DFT results

[DFT (r2SCAN)] In3P2As (P3m1), (11-20) slab, thickness t = 6.3 Å: surface energy = 0.70 J/m2
[SevenNet-l3i5 (machine-learned potential)] PdNiGeSi (Pmn2_1): Hill shear modulus = 33.54 GPa, isotropic Young's modulus in the Voigt–Reuss–Hill (VRH) scheme = 93.39 GPa
[DFT-PBEsol] RuNiAgAl2 (I4mm), (1 1 0) slab, thickness t = 4.2 Å: mean NN distance = 2.446 Å, slab thickness between the outermost nuclei = 2.215 Å, minimum interatomic distance = 2.307 Å
[rev-vdW-DF2] MoReS2Te2 (Imm2): average DOS within approximately ±0.4 eV of the Fermi level = 0.412 states/eV per atom
[optB88-vdW] ZrSnSe4 (P2/m), Sb substituting for Sn, at -3% equibiaxial strain parallel to the (100) plane ({0001} in the hexagonal setting), 1 of every 4 replaced: average DOS within approximately ±0.4 eV of the Fermi level = 0.229 states/eV per atom
[DFT (r2SCAN)] Bi3SbTe6, Pb substituting for Bi (site 1 of 3) in a sheet, 1/6 substitution (remark: doubtful: the moment doesn't fit the electron count, so bands are partly filled on this k-mesh): total spin magnetic moment of the cell = 0.778 Bohr magnetons, maximum atom-resolved spin moment = 0.096 Bohr magnetons
[AM05] zincblende boron phosphide, (1 1 0) slab, thickness t = 6.4 Å (remark: doubtful: it includes the strain energy of another functional's geometry): surface energy = 2.18 J/m2
[DFT-PBE] ordered Si0.5Sn0.5 (Ama2), As substituting for Si (3-fold site), 1/16 substitution: average DOS within approximately ±0.4 eV of the Fermi level = 0.402 states/eV per atom
[r²SCAN+D3(BJ)-ATM] Sc2InAlO6 (R3), neutral In monovacancy, pure-element reservoirs, 40-atom supercell: formation energy E_f = 8.34 eV
[MACE-MPA-0 (machine-learned potential)] Ga2AlN3 (Cm): volume per atom = 11.4 Å^3/atom
[PET-OMAD-S+D3(BJ) (machine-learned potential)] Hf2ZrS6 (C2/m): B_0 = 50 GPa
[DFT (r2SCAN)] AgSbTe2 (R-3m) (remark: doubtful: it includes the strain energy of another functional's geometry): formation energy = -0.10 eV per atom [observed: AgSbTe2 (Fm-3m): formation enthalpy -44.5 kJ/mol (298 K, EMF)]
[DFT-PBEsol] Ga2Se3 (gallium(III) selenide) (R-3c): lattice parameter a = 6.491 Å, c-axis lattice parameter = 17.54 Å, density ρ = 5.860 g/cm^3, mean NN distance = 2.535 Å, minimum interatomic distance = 2.535 Å
[DFT-PBEsol] Pt4GeSi3 (Pm), Sb substituting for Si (site 2 of 3), 1 in 12: lattice parameter a = 5.785 Å, unit-cell parameter b = 3.607 Å, c-axis lattice parameter = 5.975 Å, avg. dopant–NN distance (8 neighbors) = 2.803 Å, change in cell volume per atom = 2.382 %
[DFT (LDA)] TiNbO4 (Cmmm): lattice parameter a = 6.555 Å, unit-cell parameter b = 6.674 Å, c-axis lattice parameter = 2.939 Å, density ρ = 5.290 g/cm^3, mean NN distance = 1.968 Å, minimum interatomic distance = 1.958 Å
[DFT (r2SCAN)] Mg6CdZnO8 (P2/m): lattice parameter a = 5.240 Å, unit-cell parameter b = 3.018 Å, c-axis lattice parameter = 10.09 Å, lattice parameter β (conventional cell) = 99.82 deg